Calculated properties

Formula & Symmetry & System & Theory & Remark & Result \\
\hline
Nb$_9$Mo$_7$ & Pm$\bar{3}$m, No. 221 & tungsten substituting for niobium (next to 8 Nb), site fraction 1/18 & r2SCAN & - & DOS within ~0.4 eV of E$_F$ 0.687 states/eV per atom \\
NbW$_3$S$_6$Se$_2$ & P$\bar{6}$m2, No. 187 & neutral interstitial tungsten, 36-atom supercell & OFR2 & - & DOS within ~0.4 eV of E$_F$ 0.215 states/eV per atom \\
Zr$_5$Ga$_2$Sb & Fmmm, No. 69 & neutral zirconium-on-gallium antisite defect, 32-atom supercell & vdW-DF2 & - & DOS within ~0.4 eV of E$_F$ 0.980 states/eV per atom \\
Ta$_5$MoN$_6$ & P31m, No. 157 & phosphorus substituting for nitrogen (next to 5 Ta), site fraction 1/18 & r2SCAN & - & DOS within ~0.4 eV of E$_F$ 0.292 states/eV per atom \\
Ba$_3$SrPt & R$\bar{3}$m, No. 166 & lanthanum substituting for strontium, site fraction 1/7 & HSE06 & - & DOS within ~0.4 eV of E$_F$ 0.673 states/eV per atom \\
La$_2$Rh$_4$AgSn$_3$ & C222, No. 21 & lead substituting for tin (8-fold site), site fraction 1/9 & rev-vdW-DF2 & - & DOS within ~0.4 eV of E$_F$ 0.582 states/eV per atom \\
Cs$_2$TlMnCl$_6$ & Fm$\bar{3}$m, No. 225 & neutral chlorine vacancy, 40-atom supercell & HSE06 & - & DOS within ~0.4 eV of E$_F$ 0.084 states/eV per atom; spin polarization near the Fermi level 86.81 %; cell spin magnetic moment 17 μB; maximum site-projected spin moment 4.404 μB \\
ScTi$_3$Fe$_8$ & R3m, No. 160 & - & PBEsol & doubtful & DOS within ~0.4 eV of E$_F$ 1.057 states/eV per atom; spin polarization near the Fermi level -10.19 %; maximum site-projected spin moment 1.670 μB \\
Ca$_3$Ni$_7$SiGe & R3m, No. 160 & - & r2SCAN & - & DOS within ~0.4 eV of E$_F$ 0.546 states/eV per atom; modulus of rigidity (Hill average) 52.42 GPa; E$_{VRH}$ 135.1 GPa; ΔH$_{mix}$ relative to Ca$_3$Ni$_7$Si$_2$ (R$\bar{3}$m) and Ca$_3$Ni$_7$Ge$_2$ (R$\bar{3}$m) 3.357 meV/atom; ν (Hill average) 0.288; longitudinal wave velocity of the polycrystalline aggregate 5.467 km/s \\
YPd$_5$Te & P4/mmm, No. 123 & lanthanum substituting for yttrium, site fraction 1/4 & PBEsol & - & DOS within ~0.4 eV of E$_F$ 0.366 states/eV per atom \\
La2Au3GaAl4 & P-4m2 & Sn substituting for Al (site 2 of 3), 25% Sn & r2SCAN & - & DOS within ~0.4 eV of E$_F$ 0.337 states/eV per atom \\
Ta$_2$Pt$_9$Al & P4/mmm, No. 123 & neutral carbon in an interstitial position, 24-atom supercell & r2SCAN & - & DOS within ~0.4 eV of E$_F$ 0.443 states/eV per atom \\
ordered Ge$_{3.5}$Si$_{2.5}$C & R3m, No. 160 & - & GAM & - & DOS within ~0.4 eV of E$_F$ 0.070 states/eV per atom \\
BaPt2P & Fddd & - & HSE06 & - & DOS within ~0.4 eV of E$_F$ 0.266 states/eV per atom \\
MgCuSb & Cmc21 & Bi substituting for Sb, 1 in 8 & HSE06 & - & DOS within ~0.4 eV of E$_F$ 0.093 states/eV per atom \\
Cu$_2$InSe$_2$S & Cc, No. 9 & neutral selenium vacancy (next to 3 Cu and 1 In), 36-atom supercell & BEEF-vdW & - & DOS within ~0.4 eV of E$_F$ 0.429 states/eV per atom \\
Ta2NbWSi8 & P2/m & Hf substituting for Ta (site 2 of 2), 1 in 8 & PBEsol & doubtful & DOS within ~0.4 eV of E$_F$ 0.263 states/eV per atom \\
Ba$_3$Sc$_2$TaO$_9$ & P$\bar{3}$m1, No. 164 & - & TM & - & DOS within ~0.4 eV of E$_F$ 0.552 states/eV per atom \\
Ta5W6Mo & Immm & - & r2SCAN & - & DOS within ~0.4 eV of E$_F$ 0.617 states/eV per atom \\
InSnSb & R3m, No. 160 & thallium substituting for indium (site 1 of 2), site fraction 1/8 & rev-vdW-DF2 & - & DOS within ~0.4 eV of E$_F$ 0.415 states/eV per atom \\
LaAg$_6$Al$_2$ & P4/mmm, No. 123 & - & r2SCAN & - & DOS within ~0.4 eV of E$_F$ 0.399 states/eV per atom \\
Co$_3$NiS$_8$ & C2/m, No. 12 & - & r²SCAN+rVV10 & - & DOS within ~0.4 eV of E$_F$ 0.558 states/eV per atom \\
HfZr3V2N6 & P-1 & - & r2SCAN & - & DOS within ~0.4 eV of E$_F$ 0.466 states/eV per atom \\
Fe$_5$Pt$_3$Ni$_2$ & P4/mmm, No. 123 & palladium substituting for nickel, x_Pd = 25% & rMS-RPBEl & - & DOS within ~0.4 eV of E$_F$ 0.661 states/eV per atom; spin polarization near the Fermi level -44.69 %; cell spin magnetic moment 33.59 μB; maximum site-projected spin moment 2.996 μB \\
LaNiAgSi$_2$ & P4/nmm, No. 129 & neutral lanthanum vacancy, 30-atom supercell & r2SCAN & - & DOS within ~0.4 eV of E$_F$ 0.419 states/eV per atom \\
Ag5Al3 & Cm & - & HISS & - & DOS within ~0.4 eV of E$_F$ 0.177 states/eV per atom \\
Ni3Si & Pm-3m & - & PBEsol & - & DOS within ~0.4 eV of E$_F$ 0.635 states/eV per atom \\
Y3AsS2 & Immm & neutral S vacancy, 30-atom cell & HSE06 & - & DOS within ~0.4 eV of E$_F$ 0.333 states/eV per atom \\
Sc$_2$Ti$_2$Ir$_3$ & C2/m, No. 12 & - & PBEsol & - & DOS within ~0.4 eV of E$_F$ 0.483 states/eV per atom \\
TaW3S2Se6 & Pmm2 & - & rev-vdW-DF2 & - & DOS within ~0.4 eV of E$_F$ 0.326 states/eV per atom \\
Hf$_6$NO & R$\bar{3}$, No. 148 & carbon substituting for nitrogen, site fraction 1/4 & SOGGA11 & - & DOS within ~0.4 eV of E$_F$ 0.559 states/eV per atom \\
ordered V$_2$Mo$_{0.25}$W$_{0.75}$Ni & I4/mmm, No. 139 & - & BEEF-vdW & - & DOS within ~0.4 eV of E$_F$ 1.219 states/eV per atom \\